RPBE ΔSCF on r2SCAN+rVV10 geometries run on clean (110)-oriented NiAl surface, C atom (bonded to 3 H and N; one of 6 alike) of intact adsorbed HfCp(NMe2)3, θ = 1.08 nm⁻² (remark: not checked against measurements; the hole is probably overscreened in this small cell) finished: C 1s core-level shift relative to C bonded to 3 H and N in gas-phase HfCp(NMe2)3, with the work function of the adsorbate-free surface added = -0.29 eV
r2SCAN ΔSCF on r2SCAN+rVV10 geometries run on amorphous Al2O3 with 7.2 OH groups/nm², C atom (bonded to 2 H, N and C) of intact adsorbed HNEtMe, θ = 0.90 nm⁻² (remark: not checked against measurements; one small patch, and a learned potential made the glass; the surface is metastable, as it has a lower form) finished: core-level C 1s binding-energy shift (relative to C bonded to 2 H, N and C in gaseous HNEtMe) = -0.08 eV, initial-state part of the C 1s shift (relative to C bonded to 2 H, N and C in gaseous HNEtMe) = 0.86 eV, final-state (screening) part of the C 1s shift (relative to C bonded to 2 H, N and C in gaseous HNEtMe) = -0.94 eV
PBEsol ΔSCF on r2SCAN+rVV10 geometries run on p(2×1)-O/Mo(110) (0.5 ML, threefold hollow), C atom (bonded to H, N and C; one of 2 alike) of intact adsorbed pyridine, θ = 0.89 nm⁻² (remark: not checked against measurements) finished: core-level C 1s binding-energy shift (relative to C bonded to H, N and C in gaseous pyridine, after adding the adsorbate-free surface's work function) = -1.13 eV
r2SCAN ΔSCF on r2SCAN+rVV10 geometries run on α-cristobalite SiO2(101) with 2.4 OSiMe3 and 2.4 OH per nm², C atom (in a molecule with no bond to the surface; bonded to H, O and 2 C) of intact adsorbed iPrOH, coverage 0.61 per nm² (remark: not checked against measurements; one of several forms of this termination) finished: core-level C 1s binding-energy shift (relative to C bonded to H, O and 2 C in gaseous iPrOH) = -0.92 eV, initial-state part of the C 1s shift (relative to C bonded to H, O and 2 C in gaseous iPrOH) = 0.08 eV, final-state (screening) part of the C 1s shift (relative to C bonded to H, O and 2 C in gaseous iPrOH) = -1.00 eV
r2SCAN ΔSCF on r2SCAN+rVV10 geometries run on bare β-Si3N4(0001), C atom (bonded to 3 H and N; 2.0 Å above the adsorbate-free surface's top heavy atom) of intact adsorbed SiMe3(NMe2), coverage 0.67 per nm² (remark: not checked against measurements; the surface is metastable, as it has a lower form; at best metastable, as a reacted form is lower) finished: ΔE_B(C 1s) relative to C bound to one N and 3 H in gaseous (CH3)3SiN(CH3)2 = 0.25 eV, C 1s core-electron binding-energy shift excluding final-state relaxation, relative to C coordinated by 3 H and N in gas-phase SiMe₃(NMe₂) = 1.55 eV, C 1s XPS shift, final-state part (ref. C bonded to 3 H and 1 N in SiMe3(NMe2) gas) = -1.30 eV
r2SCAN ΔSCF on r2SCAN+rVV10 geometries run on pristine CoSi2(111) terminated by a complete Si–Co–Si triple layer, C atom (bonded to 2 H, C and S) of intact adsorbed EtSH, θ = 0.91 nm⁻² (remark: not checked against measurements) finished: core-level C 1s binding-energy shift (relative to C bonded to 2 H, C and S in gaseous EtSH, after adding the adsorbate-free surface's work function) = -1.42 eV, initial-state part of the C 1s shift (relative to C bonded to 2 H, C and S in gaseous EtSH, after adding the adsorbate-free surface's work function) = 1.24 eV, final-state (screening) part of the C 1s shift (relative to C bonded to 2 H, C and S in gaseous EtSH, after adding the adsorbate-free surface's work function) = -2.66 eV
r2SCAN ΔSCF on r2SCAN+rVV10 geometries run on hydroxylated (-111) surface of monoclinic ZrO2 with 4.5 bridging OH groups per nm², C atom (in C7H11HfN; bonded to 3 H and N; one of 2 alike) of the adsorbed product of the step O-H* + O-Hf(C5H5)(NMe2)2* → (O)2Hf(C5H5)(NMe2)* + HNMe2 (earlier: HfCp(NMe2)3 binds at O-H and loses NMe2 as HNMe2), θ = 0.75 nm⁻² (remark: not checked against measurements; the product may have lower forms) finished: C 1s core-level shift relative to C bonded to 3 H and one N in gas-phase CpHf(NMe2)3 = -0.54 eV, initial-state term of the carbon 1s core-level shift (CLS), taking carbon bonded to 3 H and N in an isolated (C₅H₅)Hf[N(CH₃)₂]₃ molecule as zero = 0.43 eV, final-state contribution to the C 1s core-level shift relative to C bonded to 3 H and N in gas-phase HfCp(NMe2)3 = -0.97 eV
PBEsol ΔSCF on r2SCAN+rVV10 geometries run on Ru(0001), with a quarter layer of O in hcp hollows (2×2), C atom (bonded to H and 2 C, and to Ru of the surface; one of 4 alike) of intact adsorbed benzaldehyde, coverage 0.99 per nm² (remark: not checked against measurements; a bond of the surface opens) finished: core-level C 1s binding-energy shift (relative to C bonded to H and 2 C in gaseous benzaldehyde, 1.38 and 1.40 Å from its heavy neighbours, after adding the adsorbate-free surface's work function) = -1.36 eV
HSE06 ΔSCF on r2SCAN+rVV10 geometries run on H–Si(100)(2×1) with one Si–H bond per dimer atom, C atom (in C5H5Ru; bonded to H, 2 C and Ru; one of 5 alike) of the adsorbed product of the step Si-H* + RuCp2 → Si-Ru(C5H5)* + CpH, θ = 0.85 nm⁻² (remark: not checked against measurements; the product may have lower forms; less sure, as electrons probably drifted into a level that the hole pulls down) finished: core-level C 1s binding-energy shift (relative to C bonded to H, 2 C and Ru in gaseous RuCp2) = -0.31 eV
HSE06 ΔSCF on r2SCAN geometries run on C (Fd-3m, #227), hafnium substitutional (HfC), charge 0, atom: C with 3 C at 1.47 to 1.54 Å and 1 Hf at 1.89 Å, 1.9 Å from the defect (remark: such values missed their lab check) finished: C 1s core-level binding energy shift from the defect-free crystal = -2.29 eV
PBEsol ΔSCF on r2SCAN+rVV10 geometries run on bare, unpassivated NiSi(010) (space group No. 62, Pnma setting, b shortest), C atom (bonded to H, N and C) of intact adsorbed pyridine, θ = 0.89 nm⁻² (remark: not checked against measurements; the thin slab distorts; the surface is metastable, as it has a lower form) finished: core-level C 1s binding-energy shift (relative to C bonded to H, N and C in gaseous pyridine, after adding the adsorbate-free surface's work function) = -1.59 eV
r2SCAN ΔSCF on r2SCAN+rVV10 geometries run on clean (100)-oriented TiN surface, C atom (bonded to H, O and C, and to Ti of the surface) of intact adsorbed MeCHO, θ = 0.86 nm⁻² (remark: not checked against measurements) finished: core-level C 1s binding-energy shift (relative to C bonded to H, O and C in gaseous MeCHO, after adding the adsorbate-free surface's work function) = -6.81 eV, initial-state part of the C 1s shift (relative to C bonded to H, O and C in gaseous MeCHO, after adding the adsorbate-free surface's work function) = -2.96 eV, final-state (screening) part of the C 1s shift (relative to C bonded to H, O and C in gaseous MeCHO, after adding the adsorbate-free surface's work function) = -3.85 eV
r2SCAN ΔSCF on HSE06 geometries run on nitrided SiO2 on 4H-SiC(11-20), C atom (bonded to 3 Si at 1.79 to 1.80 Å; 0.0 Å from the defect's centre; 0.7 Å into the 4H-SiC from the interface) at a C dangling bond (backed by three Si) (charge -1; 0.7 Å into the 4H-SiC from the interface) in a stack (remark: atoms' shifts narrowly missed their lab check; one small model of the interface) finished: C 1s CLS vs. the mean BE inside defect-free 4H-SiC = -2.01 eV
r2SCAN ΔSCF on r2SCAN+rVV10 geometries run on amorphous HfO2 with 6.7 OH per nm², C atom (bonded to 2 H, O and C) of intact adsorbed BuOH, coverage 0.84 per nm² (remark: not checked against measurements; one small patch, and a learned potential made the glass) finished: core-level C 1s binding-energy shift (relative to C bonded to 2 H, O and C in gaseous BuOH) = -0.73 eV, initial-state part of the C 1s shift (relative to C bonded to 2 H, O and C in gaseous BuOH) = 0.48 eV, final-state (screening) part of the C 1s shift (relative to C bonded to 2 H, O and C in gaseous BuOH) = -1.21 eV
r2SCAN ΔSCF on r2SCAN+rVV10 geometries run on adsorbate-free Ir(111), C atom (in C2H5Zn; bonded to 3 H and C) of reacted ZnEt2 (split into C2H5Zn (on Ir) and C2H5 (on Ir)), θ = 0.98 nm⁻² (remark: not checked against measurements; other products may be lower) finished: C 1s BE shift referenced to C with 3 H and one C as bonded neighbours in diethyl zinc vapour, after addition of the adsorbate-free substrate's work function = -1.11 eV, initial-state part of the C 1s shift (relative to C bonded to 3 H and C in gaseous ZnEt2, after adding the adsorbate-free surface's work function) = 0.68 eV, final-state (screening) part of the C 1s shift (relative to C bonded to 3 H and C in gaseous ZnEt2, after adding the adsorbate-free surface's work function) = -1.79 eV
RPBE ΔSCF on r2SCAN+rVV10 geometries run on adsorbate-free Cu(111), C atom (bonded to 3 H and N; one of 4 alike) of intact adsorbed SiMe2(NMe2)2, θ = 1.14 nm⁻² (remark: not checked against measurements; the hole is probably overscreened in this small cell) finished: C 1s core-electron binding energy shift (ΔCEBE) from C attached to 3 H and one N in an isolated SiMe2(NMe2)2 molecule after adding the work function of the surface without adsorbate = -0.52 eV